Calculated properties

Q: What does CCSD(T)//ωB97X-D3(BJ) give for the gas-phase dissociative ionization e⁻ + SiF3(OSiMe3) → SiF3⁺ + OSiMe3 + 2 e⁻ (remark: not checked against measurements)?
A: The thermodynamic threshold energy at 0 K is 15.47 eV.